With r2SCAN, we obtain for Ga₂CuIr₂FeTi₂ in P-4m2 (biaxially strained by -1.5% in the (001) plane) a magnetic moment per atom of 0.17 Bohr magnetons per atom.